Computed values

LaPtGe2 (#63)
functional: r²SCAN
4s orbital population per Ge atom (occupied states): 1.4
band center ε_4s − EF of occupied Ge states: -8.91 eV
4p orbital population per Ge atom (occupied states): 2.7
band center ε_4p − EF of occupied Ge states: -3.37 eV

Na3LiHf2Se6 (C2/m)
functional: r2SCAN shifted to the HSE06 gap
RI (λ = 589 nm, ⊥ ab plane): 2.61
refractive index at 589 nm for light polarized along b: 2.91
na(589 nm): 2.93